DFT results

[r2SCAN+rVV10] hydroxylated α-cristobalite SiO2(101) (single silanols, 4.9 OH/nm²), reaction O-H* + B(OMe)3 → O-B(OMe)2* + MeOH (first ligand exchange), cell area 1.63 nm² (remark: charges from the smooth valence density): net charge on the reacting B atom from Bader analysis of the transition state = 2.40 e